{"compound": "MnIr2Co", "space_group": "I-4m2", "system": "(100) surface, 5.5 Å film", "method": "r2SCAN", "remark": "doubtful", "work function Φ [eV]": 4.86}
{"compound": "Mg₈Rh₂Au (001)", "space_group": "C2/m, monoclinic", "system": "12.4 Å film", "method": "BEEF-vdW", "work function Φ [eV]": 3.23}
{"compound": "BaSrCu2Si2", "system": "(11-20) film, about 8 Å thick, with La for the outermost Ba", "method": "HSEsol+SOC", "remark": "doubtful: this k-mesh is coarse for a metal", "work function Φ [eV]": 3.62}
{"compound": "SrCuPtGe₂ (100)", "space_group": "I-4m2, tetragonal", "system": "8.6 Å film", "method": "r2SCAN", "work function Φ [eV]": 3.82}
{"compound": "Ge4C", "space_group": "R-3m", "system": "(11-20) surface, 3.7 Å film", "method": "vdW-DF2", "work function Φ [eV]": 4.90}
{"compound": "Ta₅Mo₂ (100)", "space_group": "I4/mmm, tetragonal", "system": "4.8 Å film", "method": "PBEsol", "work function Φ [eV]": 3.81}
{"compound": "Mn₅Rh (10-10)", "space_group": "P-62m, hexagonal", "system": "11.3 Å film", "method": "HISS", "work function Φ [eV]": 4.45}
{"compound": "MgTi2Pt2", "space_group": "P4/mbm", "system": "(101) surface, 9.6 Å film", "method": "r2SCAN", "work function Φ [eV]": 3.68}
{"compound": "SrCaAu₂Ga₂ (11-20)", "space_group": "P-3m1, trigonal", "system": "9.1 Å film", "method": "PBEsol", "work function Φ [eV]": 3.39}
{"compound": "RuIrPd (11-20)", "space_group": "P3m1, trigonal", "system": "8.1 Å film", "method": "rev-vdW-DF2", "work function Φ [eV]": 5.00}
{"compound": "Nb₂Co", "system": "(101) thin film, about 10 Å thick, with Ni for the outermost Co", "method": "BLYP", "work function Φ [eV]": 3.28}
{"compound": "PtAg₂ (001)", "space_group": "P2/m, monoclinic", "system": "12.3 Å film", "method": "PBEsol", "remark": "doubtful", "work function Φ [eV]": 4.72}
{"compound": "TaWS₄", "space_group": "Pmmn, orthorhombic", "system": "atomically thin sheet, 2 layers", "method": "MS-PBEl", "work function Φ [eV]": 5.87}
{"compound": "SrLa₅Ag₆ (100)", "space_group": "Cmmm, orthorhombic", "system": "8.0 Å film", "method": "HSE12s", "work function Φ [eV]": 2.87}
{"compound": "LaCo₂P₂ (100)", "space_group": "P4/nmm, tetragonal", "system": "4.0 Å film", "method": "PBEsol", "work function Φ [eV]": 3.57}
{"compound": "La₆ZnIn (100)", "space_group": "I4/mmm, tetragonal", "system": "10.6 Å film", "method": "HSE06", "work function Φ [eV]": 2.92}
{"compound": "LaZn₂GaAl (100)", "space_group": "Imm2, orthorhombic", "system": "10.5 Å film", "method": "PBEsol", "work function Φ [eV]": 3.90}
{"compound": "SrMg2Ag4", "space_group": "I4/mmm", "system": "(100) surface, 14.3 Å film", "method": "r2SCAN", "work function Φ [eV]": 3.86}
{"compound": "W₃B₂ (101)", "space_group": "P4/mbm, tetragonal", "system": "9.7 Å film", "method": "r²SCAN+SOC", "work function Φ [eV]": 4.28}
{"compound": "Ir₂CuO₆ (100)", "space_group": "P4₂/mnm, tetragonal", "system": "8.9 Å film", "method": "SOGGA", "work function Φ [eV]": 6.48}
{"compound": "Ni2InGa2", "space_group": "P-3m1", "system": "(0001) surface, 9.7 Å film", "method": "LDA", "work function Φ [eV]": 4.79}
{"compound": "NbCuSe₂ (11-20)", "space_group": "P6₃mc, hexagonal", "system": "7.0 Å film", "method": "r2SCAN", "work function Φ [eV]": 4.65}
{"compound": "TaPt5", "space_group": "Cmmm", "system": "(010) surface, 17.7 Å film", "method": "PBEsol", "work function Φ [eV]": 5.04}
{"compound": "Co₂Ni₃As₂ (110)", "space_group": "Ibam, orthorhombic", "system": "10.0 Å film", "method": "r2SCAN", "work function Φ [eV]": 4.64}